DFT results

In2AlN3 (indium aluminum nitride) in Cmc2_1, Al_i^{0}, 36 atoms per supercell, pure elements as reference by SevenNet-l3i5 (machine-learned potential) → defect formation enthalpy ΔHf 3.91 eV
In3P2Sb in P3m1, Va_In^{0} (next to 3 P and 1 Sb), in-plane biaxial strain of +2%, (0001) orientation (pseudocubic {111}), 24-atom simulation cell, elemental phases as reference by DFT (r2SCAN) (remark: doubtful: it includes the strain energy of another functional's geometry) → defect formation enthalpy ΔHf 2.82 eV
Nb2S3Se in P-6m2, neutral Nb vacancy (site 1 of 3), 36-atom cell, from the pure elements by PET-OMat-S (machine-learned potential) (remark: doubtful: it includes the strain energy of another functional's geometry) → defect formation enthalpy ΔHf 4.06 eV
As5In6P in P3m1, H_i^{0}, 36 atoms per supercell, pure elements as reference by DFT (PBEsol) → defect formation enthalpy ΔHf 1.26 eV